{"formula": "HfTaN2", "sg": "P-6m2, no. 187", "case": "(11-20)-oriented surface, 9.0 Å film", "xc": "r²SCAN", "mean distance to the nearest neighbour [Å]": 2.131, "distance between the film's outermost nuclei [Å]": 7.576, "shortest distance between two atoms [Å]": 2.003}
{"formula": "Mg3Cd", "case": "(111) film, about 13 Å thick, with Al for the outermost Cd", "xc": "GGA-PBEsol", "mean distance to the nearest neighbour [Å]": 3.066, "height between the outermost atoms [Å]": 10.26, "distance from a replaced site to the nearest atom of the rest of the film [Å]": 3.012}
{"formula": "RhCo", "sg": "P-6m2, no. 187", "case": "(11-20)-oriented surface, 6.5 Å film", "xc": "GGA-PBEsol", "mean distance to the nearest neighbour [Å]": 2.446, "distance between the film's outermost nuclei [Å]": 5.179, "shortest distance between two atoms [Å]": 2.365}
{"formula": "Zr3SnS8", "sg": "P-3m1, no. 164", "case": "nanosheet, 2 layers", "xc": "PBE+D3(BJ)", "mean distance to the nearest neighbour [Å]": 2.568, "height between the outermost atoms [Å]": 8.732, "mean spacing of the layers [Å]": 5.778}
{"formula": "Zr2Zn", "sg": "I4/mmm, no. 139", "case": "(100)-oriented surface, 6.6 Å film", "xc": "GGA-PBE", "mean distance to the nearest neighbour [Å]": 2.918, "distance between the film's outermost nuclei [Å]": 4.948, "shortest distance between two atoms [Å]": 2.900}
{"formula": "Ti2GaAl", "sg": "Pmmm", "case": "(110) surface, 4.6 Å film", "xc": "GGA-PBE", "mean distance to the nearest neighbour [Å]": 2.748, "distance between the film's outermost nuclei [Å]": 2.477, "shortest distance between two atoms [Å]": 2.691}
{"formula": "Zr3C2N", "sg": "P-31m", "case": "(10-10) surface, 9.7 Å film", "xc": "GGA-PBEsol", "mean distance to the nearest neighbour [Å]": 2.206, "distance between the film's outermost nuclei [Å]": 8.036, "shortest distance between two atoms [Å]": 2.082}
{"formula": "NiFe", "case": "(001)-cut slab, about 9 Å thick ({10-10} on the underlying hexagonal axes), with Cu for the outermost Fe", "xc": "GGA-PBEsol", "mean distance to the nearest neighbour [Å]": 2.447, "height between the outermost atoms [Å]": 6.987, "distance from a replaced site to the nearest atom of the rest of the film [Å]": 2.439}
{"formula": "PdPtCl4", "sg": "Pc, no. 7", "case": "nanosheet, 1 layer", "xc": "PBE+D3(BJ)", "mean distance to the nearest neighbour [Å]": 2.313, "height between the outermost atoms [Å]": 5.332, "lattice constant a [Å]": 6.338, "lattice constant b [Å]": 7.879}
{"formula": "ZrTiSi2", "sg": "Pmn21, no. 31", "case": "(100)-oriented surface, 3.7 Å film", "xc": "GGA-PBE", "mean distance to the nearest neighbour [Å]": 2.524, "distance between the film's outermost nuclei [Å]": 2.108, "shortest distance between two atoms [Å]": 2.407}
{"formula": "CoNiAl2", "case": "(110)-cut slab, about 10 Å thick, with Cu for the outermost Al", "xc": "GGA-PBE", "mean distance to the nearest neighbour [Å]": 2.438, "height between the outermost atoms [Å]": 8.146, "distance from a replaced site to the nearest atom of the rest of the film [Å]": 2.489}
{"formula": "GaAlNAs", "sg": "P3m1", "case": "(11-20) surface, 7.2 Å film", "xc": "GGA-PBE", "mean distance to the nearest neighbour [Å]": 2.014, "distance between the film's outermost nuclei [Å]": 6.691, "shortest distance between two atoms [Å]": 1.815}
{"formula": "Cd3MgZn2O6", "sg": "P31m", "case": "(10-10) surface, 10.1 Å film", "xc": "r²SCAN", "mean distance to the nearest neighbour [Å]": 1.984, "distance between the film's outermost nuclei [Å]": 8.880, "shortest distance between two atoms [Å]": 1.863}
{"formula": "CaAgCoAs2", "sg": "I-4m2, no. 119", "case": "(100)-oriented surface, 4.1 Å film", "xc": "GGA-PBEsol", "mean distance to the nearest neighbour [Å]": 2.427, "distance between the film's outermost nuclei [Å]": 3.906, "shortest distance between two atoms [Å]": 2.268}
{"formula": "Hg2AsI", "sg": "R3m, no. 160", "case": "(11-20)-oriented surface, 6.7 Å film", "xc": "DFT-LDA", "mean distance to the nearest neighbour [Å]": 2.564, "distance between the film's outermost nuclei [Å]": 5.003, "shortest distance between two atoms [Å]": 2.473}
{"formula": "L12 MnPt3", "sg": "Pm-3m", "case": "(111) surface, 4.5 Å film", "xc": "GGA-PBEsol", "mean distance to the nearest neighbour [Å]": 2.693, "distance between the film's outermost nuclei [Å]": 2.272, "shortest distance between two atoms [Å]": 2.684}
{"formula": "NbCo3", "sg": "P63/mmc, no. 194", "case": "(0001)-oriented surface, 8.3 Å film", "xc": "GGA-PBE", "mean distance to the nearest neighbour [Å]": 2.477, "distance between the film's outermost nuclei [Å]": 6.129, "shortest distance between two atoms [Å]": 2.444}
{"formula": "β-WP2", "case": "(010)-oriented surface, 16.7 Å film", "xc": "GGA-PBEsol", "mean distance to the nearest neighbour [Å]": 2.271, "distance between the film's outermost nuclei [Å]": 15.72, "shortest distance between two atoms [Å]": 2.146}
{"formula": "Ni", "case": "(001)-oriented surface, 7.0 Å film", "xc": "GGA-PBE", "mean distance to the nearest neighbour [Å]": 2.444, "distance between the film's outermost nuclei [Å]": 5.178, "shortest distance between two atoms [Å]": 2.444}
{"formula": "AgMg3", "sg": "P63/mmc, no. 194", "case": "(0001)-oriented surface, 7.3 Å film", "xc": "GGA-PBEsol", "mean distance to the nearest neighbour [Å]": 2.969, "distance between the film's outermost nuclei [Å]": 5.143, "shortest distance between two atoms [Å]": 2.890}
{"formula": "Al2PAs", "sg": "P3m1, no. 156", "case": "(11-20)-oriented surface, 15.7 Å film", "xc": "GGA-PBEsol", "mean distance to the nearest neighbour [Å]": 2.375, "distance between the film's outermost nuclei [Å]": 14.42, "shortest distance between two atoms [Å]": 2.305}
{"formula": "WMo2S6", "sg": "Cm, no. 8", "case": "nanosheet, 1 layer", "xc": "PBE+D3(BJ)", "mean distance to the nearest neighbour [Å]": 2.403, "height between the outermost atoms [Å]": 3.145, "lattice constant a [Å]": 3.155, "lattice constant b [Å]": 16.39}
{"formula": "rutile VO2", "sg": "P42/mnm", "case": "(100) surface, 6.8 Å film", "xc": "GGA-PBEsol", "mean distance to the nearest neighbour [Å]": 1.824, "distance between the film's outermost nuclei [Å]": 6.474, "shortest distance between two atoms [Å]": 1.773}
{"formula": "Pb5Se4Te", "sg": "C2/m", "case": "(100) surface, 12.6 Å film", "xc": "GGA-PBEsol", "mean distance to the nearest neighbour [Å]": 2.890, "distance between the film's outermost nuclei [Å]": 11.17, "shortest distance between two atoms [Å]": 2.802}
{"formula": "Nb2W2Mo", "sg": "C2/m, no. 12", "case": "(100)-oriented surface, 12.9 Å film", "xc": "DFT-LDA", "mean distance to the nearest neighbour [Å]": 2.620, "distance between the film's outermost nuclei [Å]": 11.30, "shortest distance between two atoms [Å]": 2.523}
{"formula": "Co", "sg": "Fm-3m, no. 225", "case": "(001)-oriented surface, 8.7 Å film", "xc": "GGA-PBEsol", "mean distance to the nearest neighbour [Å]": 2.426, "distance between the film's outermost nuclei [Å]": 6.864, "shortest distance between two atoms [Å]": 2.418}
{"formula": "CdHgSTe", "sg": "P3m1, no. 156", "case": "(11-20)-oriented surface, 6.6 Å film", "xc": "GGA-PBEsol", "mean distance to the nearest neighbour [Å]": 2.552, "distance between the film's outermost nuclei [Å]": 4.992, "shortest distance between two atoms [Å]": 2.456}
{"formula": "PdTe2", "sg": "P-3m1, no. 164", "case": "(11-20)-oriented surface, 8.1 Å film", "xc": "GGA-PBEsol", "mean distance to the nearest neighbour [Å]": 2.641, "distance between the film's outermost nuclei [Å]": 6.141, "shortest distance between two atoms [Å]": 2.635}
{"formula": "monoclinic InGaO3", "sg": "C2/m", "case": "(100) surface, 12.9 Å film", "xc": "GGA-PBE", "mean distance to the nearest neighbour [Å]": 1.930, "distance between the film's outermost nuclei [Å]": 10.80, "shortest distance between two atoms [Å]": 1.843}
{"formula": "TiAl", "case": "(110)-cut slab, about 8 Å thick ({100} on the underlying cubic axes), with Ga for the outermost Al", "xc": "GGA-PBE", "mean distance to the nearest neighbour [Å]": 2.783, "height between the outermost atoms [Å]": 5.898, "distance from a replaced site to the nearest atom of the rest of the film [Å]": 2.778}
{"formula": "CdSb", "sg": "Pbca", "case": "(010) surface, 4.1 Å film", "xc": "r²SCAN", "mean distance to the nearest neighbour [Å]": 2.782, "distance between the film's outermost nuclei [Å]": 2.230, "shortest distance between two atoms [Å]": 2.782}
{"formula": "hexagonal ReB2", "sg": "P63/mmc", "case": "(10-10) surface, 5.0 Å film", "xc": "GGA-PBEsol", "mean distance to the nearest neighbour [Å]": 1.864, "distance between the film's outermost nuclei [Å]": 3.053, "shortest distance between two atoms [Å]": 1.704}